Computed values

## MnFeCo (I4mm)
GGA-PBEsol results
elastic stiffness coefficient c12: 128.0 GPa
elastic stiffness coefficient c13: 112.1 GPa
elastic stiffness coefficient c33: 217.6 GPa
elastic stiffness coefficient c44: 137.5 GPa
maximum local spin moment: 2.189 μB
Hill-averaged Poisson ratio: 0.246

## tetragonal MoFePtNi (P4mm, tetragonal)
GGA-PBE results
elastic stiffness coefficient c12: 89.26 GPa
elastic stiffness coefficient c13: 157.4 GPa
elastic stiffness coefficient c33: 303.2 GPa
elastic stiffness coefficient c44: 133.1 GPa
maximum local spin moment: 2.838 μB
Hill-averaged Poisson ratio: 0.285

## tetragonal Co₃Ni (P4/mmm, tetragonal)
GGA-PBEsol results
elastic stiffness coefficient c12: 87.82 GPa
elastic stiffness coefficient c13: 195.0 GPa
elastic stiffness coefficient c33: 326.9 GPa
elastic stiffness coefficient c44: 165.9 GPa
maximum local spin moment: 1.633 μB
Hill-averaged Poisson ratio: 0.297

## Fe2PtNi (P4/mmm)
GGA-PBEsol results
elastic stiffness coefficient c12: 192.1 GPa
elastic stiffness coefficient c13: 162.2 GPa
elastic stiffness coefficient c33: 335.3 GPa
elastic stiffness coefficient c44: 139.3 GPa
Hill-averaged Poisson ratio: 0.291

## trigonal CoCu (P3̄m1, trigonal)
GGA-PBEsol results
elastic stiffness coefficient c12: 160.3 GPa
elastic stiffness coefficient c13: 108.5 GPa
elastic stiffness coefficient c33: 345.6 GPa
elastic stiffness coefficient c44: 62.38 GPa
maximum local spin moment: 1.587 μB
Hill-averaged Poisson ratio: 0.320

## trigonal FeCoNi (P3m1, trigonal)
GGA-PBEsol results
elastic stiffness coefficient c12: 168.2 GPa
elastic stiffness coefficient c13: 117.3 GPa
elastic stiffness coefficient c33: 395.3 GPa
elastic stiffness coefficient c44: 50.49 GPa
maximum local spin moment: 2.388 μB
Hill-averaged Poisson ratio: 0.357
measured: FeCoNi (Fm-3m): Poisson's ratio = 0.35 (polycrystal)

## cubic MnFePdSi (F4̄3m, cubic)
GGA-PBEsol results
elastic stiffness coefficient c12: 183.9 GPa
elastic stiffness coefficient c44: 99.19 GPa
maximum local spin moment: 3.110 μB
Hill-averaged Poisson ratio: 0.350
longitudinal sound velocity v_l (polycrystalline): 6.074 km/s
transverse sound velocity v_t of the polycrystalline aggregate: 2.916 km/s

## tetragonal CoAgAl₂ (P4/mmm, tetragonal)
GGA-PBEsol results
elastic stiffness coefficient c12: 82.39 GPa
elastic stiffness coefficient c13: 115.9 GPa
elastic stiffness coefficient c33: 148.6 GPa
elastic stiffness coefficient c44: 76.09 GPa
maximum local spin moment: 0.530 μB

## VNiSi (F-43m)
GGA-PBEsol results
elastic stiffness coefficient c12: 140.7 GPa
elastic stiffness coefficient c44: 92.59 GPa
maximum local spin moment: 0.726 μB

## PdNi2 (P-3m1)
GGA-PBE results
elastic stiffness coefficient c12: 132.7 GPa
elastic stiffness coefficient c13: 113.0 GPa
elastic stiffness coefficient c33: 315.4 GPa
elastic stiffness coefficient c44: 70.79 GPa
maximum local spin moment: 0.744 μB
Hill-averaged Poisson ratio: 0.315

## tetragonal RuFe₂Ni (P4/mmm, tetragonal)
GGA-PBE results
elastic stiffness coefficient c12: 186.5 GPa
elastic stiffness coefficient c13: 128.8 GPa
elastic stiffness coefficient c33: 127.3 GPa
elastic stiffness coefficient c44: 94.48 GPa
maximum local spin moment: 2.708 μB

## tetragonal RhCoAl₂ (P4/mmm, tetragonal)
GGA-PBE results
elastic stiffness coefficient c12: 128.9 GPa
elastic stiffness coefficient c13: 125.2 GPa
elastic stiffness coefficient c33: 318.6 GPa
elastic stiffness coefficient c44: 122.0 GPa
maximum local spin moment: 0.322 μB
Hill-averaged Poisson ratio: 0.257